First-principles data

DFT-r2SCAN gives the (100) facet of TaWMo (space group Fmm2, orthorhombic) (7.9 Å film) an average distance from each atom to its closest neighbor of 2.616 Å, a geometric slab thickness excluding atomic radii of 6.389 Å and a closest atom–atom distance of 2.558 Å. DFT-r2SCAN predicts that the (11-20) surface of NbCuSe2 (space group P63mc) (5.3 Å film) has an average distance from each atom to its closest neighbor of 2.401 Å, a geometric slab thickness excluding atomic radii of 4.155 Å and a closest atom–atom distance of 2.316 Å. DFT-PBEsol gives a thin (100)-oriented layer of Ir<sub>8</sub>Rh (about 8 Å thick ({110} on the underlying cubic axes), with Ni for the outermost Ir) an average distance from each atom to its closest neighbor of 2.479 Å, a distance between the outermost atomic planes of 6.199 Å and a nearest-neighbor distance between a substituted site and the rest of the film of 2.434 Å. DFT-r2SCAN predicts that the (100) facet of Fe<sub>2</sub>Al (space group I4/mmm, tetragonal) (7.2 Å film) has an average distance from each atom to its closest neighbor of 2.450 Å, a geometric slab thickness excluding atomic radii of 5.940 Å and a closest atom–atom distance of 2.386 Å. DFT-r2SCAN gives the (100) facet of Cs<sub>2</sub>CuMnCl<sub>6</sub> (space group I4/mmm, tetragonal) (7.2 Å film) an average distance from each atom to its closest neighbor of 2.518 Å, a geometric slab thickness excluding atomic radii of 6.933 Å and a closest atom–atom distance of 2.204 Å. DFT-r2SCAN predicts that the (110) facet of Ca<sub>5</sub>Ag<sub>4</sub>Zn (space group P4/mmm, tetragonal) (5.2 Å film) has an average distance from each atom to its closest neighbor of 2.990 Å, a geometric slab thickness excluding atomic radii of 2.921 Å and a closest atom–atom distance of 2.977 Å. DFT-HSE06 predicts that the (100) facet of CaInO<sub>2</sub>Cl (space group C2/m, monoclinic) (5.4 Å film) has an average distance from each atom to its closest neighbor of 2.229 Å, a geometric slab thickness excluding atomic radii of 3.913 Å and a closest atom–atom distance of 2.073 Å. DFT-r2SCAN gives the (001) facet of monoclinic Ni<sub>3</sub>Se<sub>4</sub> (5.3 Å film) an average distance from each atom to its closest neighbor of 2.224 Å, a geometric slab thickness excluding atomic radii of 4.463 Å and a closest atom–atom distance of 2.190 Å. DFT-PBEsol predicts that a thin (001)-oriented layer of LaAlGe<sub>2</sub> (about 7 Å thick (on the ordered crystal's own axes), with Co for the outermost Al) has an average distance from each atom to its closest neighbor of 2.545 Å, a distance between the outermost atomic planes of 4.696 Å and a nearest-neighbor distance between a substituted site and the rest of the film of 2.260 Å. DFT-r2SCAN predicts that the (11-20) surface of Hf2NbMoC4 (space group R3m) (6.4 Å film) has an average distance from each atom to its closest neighbor of 2.093 Å, a geometric slab thickness excluding atomic radii of 4.776 Å and a closest atom–atom distance of 1.998 Å. DFT-r2SCAN predicts that the (100) surface of MgAg8In2 (space group C2/m) (14.3 Å film) has an average distance from each atom to its closest neighbor of 2.863 Å, a geometric slab thickness excluding atomic radii of 13.52 Å and a closest atom–atom distance of 2.848 Å. DFT-r2SCAN predicts that the (010) surface of Sc2VC2 (space group C2/c) (4.8 Å film) has an average distance from each atom to its closest neighbor of 2.055 Å, a geometric slab thickness excluding atomic radii of 4.468 Å and a closest atom–atom distance of 1.944 Å. DFT-r2SCAN gives the (001) surface of TaPt2 (space group Cmcm) (7.1 Å film) an average distance from each atom to its closest neighbor of 2.684 Å, a geometric slab thickness excluding atomic radii of 4.649 Å and a closest atom–atom distance of 2.673 Å. DFT-r2SCAN gives the (010) surface of La6NSe3S2 (space group C2/m) (18.4 Å film) an average distance from each atom to its closest neighbor of 2.789 Å, a geometric slab thickness excluding atomic radii of 16.76 Å and a closest atom–atom distance of 2.415 Å. DFT-HSE06 gives the (11-20) facet of CsYMnBr<sub>6</sub> (space group P312, trigonal) (14.0 Å film) an average distance from each atom to its closest neighbor of 2.768 Å, a geometric slab thickness excluding atomic radii of 14.21 Å and a closest atom–atom distance of 2.433 Å. DFT-HSE06 gives the (010) surface of Ba5Bi2O2 (space group C2/m) (5.5 Å film) an average distance from each atom to its closest neighbor of 2.665 Å, a geometric slab thickness excluding atomic radii of 3.314 Å and a closest atom–atom distance of 2.393 Å.